DFT results

Formula  System  Theory  Remark  Energy change on desorption of the etch product [eV]
chlorinated monoclinic HfO2(-111), with 9.2 Cl per nm²  reaction HfH* + 3 Cl* → Hf vacancy + HfHCl3(g) at a top Hf atom (originally bonded to 4 O and 3 Cl), 1.31 nm² cell  ωB97M-V//r2SCAN+rVV10  not checked against measurements; includes the strain of a crowded layer; may include a rearrangement of the surface  2.96